When Ba2IBrF2 (space group Pmma) is calculated with HSEsol, the calculated VBM–CBM gap is 5.10 eV.
We ran r²SCAN on the vanadium beryllium silicide V2Be3Si (space group R-3m) and found that its calculated VBM–CBM gap is 0.00 eV.
When the lithium lanthanum tin sulfide LiLa3SnS7 (space group P63) is calculated with DD-r2SCANH with spin-orbit coupling, the calculated VBM–CBM gap is 3.46 eV. Experimentally, it has a band gap of 2.4 eV (hexagonal).
We ran HSE on TlBiHgF6 (space group P-6) and found that its calculated VBM–CBM gap is 3.14 eV.